[derived from AMSET without the carriers' screening of phonons (r²SCAN's bands fitted to HSE06's, with spin-orbit coupling), and from the phonons' Boltzmann equation (r²SCAN)] ordered ZnTe0.5S0.5 in Cm: figure of merit zT at 600 K and optimal hole doping, with κl scaled from its 300 K value = 0.128